{"compound": "rhombohedral Y2Ir3Ga", "space_group": "R-3m, no. 166", "system": "gallium-site germanium (GeGa), on 1 of 4 sublattice sites", "method": "DFT-LDA", "electronic density of states near the Fermi level (within about 0.4 eV) [states/eV per atom]": 0.611}